DFT results

r²SCAN ΔSCF predicts that Se on As's site next to Sn on Ga's site in zinc-blende GaAs in F-43m (charge 0, atom: Se with 3 Ga at 2.46 Å and 1 Sn at 3.17 Å, part of the defect) (remark: such values missed their lab check, which had only other elements; one k-point can split like atoms by about 0.3 eV) has a core-level Se 3d binding-energy shift (relative to Se on As's site at charge +1) of -1.19 eV, an initial-state part of the Se 3d shift (relative to Se on As's site at charge +1) of -1.16 eV and a final-state (screening) part of the Se 3d shift (relative to Se on As's site at charge +1) of -0.03 eV.